Computed values

Calculations on IrOsNi2Re2 (P2_1/m) with r2SCAN yield a shear modulus of 151 GPa and a Young's modulus of 395 GPa.
Calculations on Cd3Tl2PoTe3 (P2_1/m) with r2SCAN+rVV10 yield a shear modulus of 11 GPa and a Young's modulus of 29 GPa.
Calculations on RbTlO2 (R-3m) with r2SCAN yield a shear modulus of 29 GPa and a Young's modulus of 77 GPa.
With r2SCAN, we obtain for FeMnTi (Cmcm) (no spin) a shear modulus of 75 GPa and a Young's modulus of 204 GPa.
With r2SCAN, we obtain for PtLi2Ge (F-43m) a shear modulus of 41 GPa and a Young's modulus of 107 GPa.
With r2SCAN, we obtain for NiV2B2 (Immm) a shear modulus of 202.9 GPa and a Young's modulus of 490 GPa.
With PBE, we obtain for Li2SiO3 (Cmc2_1) a shear modulus of 51 GPa and a Young's modulus of 125 GPa.
Calculations on Ce2SrBaO6 (R3) with r2SCAN yield a shear modulus of 36 GPa and a Young's modulus of 95 GPa.
With r2SCAN, we obtain for InHgCa (P6_3/mmc) a shear modulus of 31 GPa and a Young's modulus of 75 GPa.
With r2SCAN, we obtain for Au2PbP2 (Cmcm) a shear modulus of 31 GPa and a Young's modulus of 83 GPa.
With r2SCAN+rVV10, we obtain for Na2SiB2O6 (R-3) a shear modulus of 74.2 GPa and a Young's modulus of 187 GPa.
With r2SCAN, we obtain for TaRe3 (Pm-3m) (no spin) a shear modulus of 66 GPa and a Young's modulus of 185 GPa.
Calculations on AuLaO3 (Pbcm) with r2SCAN yield a shear modulus of 51 GPa and a Young's modulus of 133 GPa.
Calculations on LiLaTa2O7 (I-4m2) with r2SCAN yield a shear modulus of 57 GPa and a Young's modulus of 139 GPa.
Calculations on RhLaTe (F-43m) with r2SCAN yield a shear modulus of 33 GPa and a Young's modulus of 89 GPa.
Calculations on Bi2Pd3 (Pmmn) with r2SCAN yield a shear modulus of 13 GPa and a Young's modulus of 38 GPa.